ScCo₂IrB (#123); r2SCAN; nearest-neighbour Co–B distance: 1.96 Å; nearest-neighbour Ir–B distance: 2.03 Å; nearest-neighbour Sc–Ir distance: 2.78 Å
Mg₂RhH₅ (#129); r2SCAN; nearest-neighbour Rh–H distance: 1.64 Å; nearest-neighbour Mg–H distance: 2.25 Å
Na₂CeUTe₄ (#10); r2SCAN+rVV10; nearest-neighbour U–Te distance: 3.17 Å; nearest-neighbour Ce–Te distance: 3.19 Å; nearest-neighbour Na–Te distance: 3.23 Å
C₉H₁₂N₆OS (#2); r2SCAN+rVV10; nearest-neighbour H–N distance: 1.01 Å; nearest-neighbour C–H distance: 1.08 Å; nearest-neighbour C–O distance: 1.26 Å; nearest-neighbour C–N distance: 1.29 Å; nearest-neighbour C–S distance: 1.78 Å
AgMg2WO6 (P1); r2SCAN; nearest-neighbour W–O distance: 1.85 Å; nearest-neighbour Mg–O distance: 1.99 Å; nearest-neighbour Ag–O distance: 2.11 Å
YMgCu2Si2 (P-3m1); r2SCAN; nearest-neighbour Cu–Si distance: 2.38 Å; nearest-neighbour Mg–Cu distance: 2.70 Å; nearest-neighbour Y–Si distance: 2.98 Å
Y₃Pt₄Ga₄ (#71); r2SCAN; nearest-neighbour Pt–Ga distance: 2.56 Å; nearest-neighbour Y–Pt distance: 2.96 Å; nearest-neighbour Y–Ga distance: 3.05 Å
MgTe₃O₈ (#15); r2SCAN; nearest-neighbour Te–O distance: 1.90 Å; nearest-neighbour Mg–O distance: 2.19 Å